Simulation summary

crystal & space group & system & method & remark & result \\
\hline
gas-phase protolysis YCp3 + HCl → YCp2Cl + CpH & - & - & r2SCAN-D4//ωB97X-D3(BJ) & the same calculation in ωB97M-V missed its lab check on activation energies & activation enthalpy at 298 K relative to the separated reactants on the singlet surface -30.1 kJ mol⁻¹ \\
TiO2 & I41/amd & anatase structure, in tension along [100], other stresses relaxed & r²SCAN & past the first instability in r2SCAN & true tensile stress σ at ε = 5% 11.3 GPa; true tensile stress σ at ε = 7.5% 15.8 GPa; true tensile stress σ at ε = 10% 19.3 GPa; true tensile stress σ at ε = 12.5% 22.0 GPa; true tensile stress σ at ε = 15% 23.7 GPa; true tensile stress σ at ε = 17.5% 24.8 GPa \\
cubic aluminum antimonide (AlSb) & F-43m, #216 & primary knock-on antimony atom, PKA bonded to 4 Al, 144-atom supercell, T = 0 K, recoil about 3° off [111] and 68° from the direction to a bonded neighbor, impact parameter 2.3 Å with the Al atom 4.6 Å ahead, single trajectory at a PKA energy of 13.1 eV & PBEsol on r2SCAN geometries & not checked against measurements & stored defect energy after relaxation 5.51 eV \\
MoO₂Br adsorbed on Si-terminated Mo₃Si(110) precovered with 11.8 O per nm² & - & 1.35 nm² surface supercell & rev-vdW-DF2 & the surface itself rearranges; the layer rearranges into a higher form than its reference, and a lower one may exist; the layer has a lower arrangement that the search missed & Bader net charge Q_ads -1.70 e; adsorption-induced work function shift Δφ 0.17 eV; highest harmonic vibrational frequency of the adsorbate 675 cm^-1 \\
Si₂H₆* → 2 SiH₃* step on TiSi₂(111) (C54 phase, Si-terminated) at a precoverage of 10.3 CH₃ per nm² & - & 1.36 nm² surface supercell & harmonic transition-state theory on optB88-vdW//rev-vdW-DF2 & the same calculation in rev-vdW-DF2 missed its lab check on clean surfaces' barriers; the surface itself rearranges; the layer rearranges into a lower form than its reference; an adsorbed state may be short-lived; the layer has a lower arrangement that the search missed; the barrier may be too high, as the path starts above the reactants' lowest state; the program warned about an electronic state; counts from the reactant's rearranged layer; the top may be too high, as its layer is in a higher form than the reactant's; may include a further rebuilding of the surface; the barrier may be too low, as DFT didn't follow the whole path & log10 of the rate constant of the forward reaction in s⁻¹ at 200 °C -21.1; log10 of the rate constant of the forward reaction in s⁻¹ at 300 °C -14.7; log10 of the rate constant of the forward reaction in s⁻¹ at 400 °C -10.1 \\
the reaction AlH(CH3)2* → Al(CH3)2* + H* on Al/Sc-terminated Al3Sc(111) precovered with 8.6 Cl per nm² & - & 1.16 nm² cell & harmonic transition-state theory on rev-vdW-DF2 & this method missed its lab check on clean surfaces' barriers; the saddle has no imaginary mode on a rigid slab; the layer rearranges into a higher form than its reference, and a lower one may exist & log10 of the rate constant of the forward reaction in s⁻¹ at 200 °C 12.2; log10 of the rate constant of the forward reaction in s⁻¹ at 300 °C 12.3; log10 of the rate constant of the forward reaction in s⁻¹ at 400 °C 12.3 \\
CH₃-terminated α-cristobalite SiO₂(101) (4.9 Si-CH₃/nm²) & - & O atom (in O4Ru; bonded to Ru, and to Si of the surface) of reacted RuO4 (turned into CH3O4Ru (with CH3 from the slab, on Si)), adsorbed at an areal density of 0.61/nm² & r2SCAN on r2SCAN+rVV10 geometries & other products may be lower & ground-state Bader charge of O -1.21 e; final-state Bader charge of O, including the core-hole charge -0.76 e; screening electrons gained by the adsorbate with the core hole (Bader count, which overstates charge transfer) 0.27 \\
alpha-alumina & R-3c, #167 & V_{O}–Ga_{Al}, charge state +1, total spin 1/2, approximate point group C1 & r2SCAN on HSE06 geometries & this charge is never the stable one & net spin magnetization summed over all Al sites 0.30 electrons; net spin magnetization summed over all Ga sites 0.32 electrons; net spin magnetization summed over all O sites 0.38 electrons \\